[r2SCAN+rVV10] cubic ThN(111) on orthorhombic TiSi(001): work of separation (WoS) = 3.10 J m⁻², d_min (film–substrate) = 2.86 Å, contact potential Vc = -0.25 eV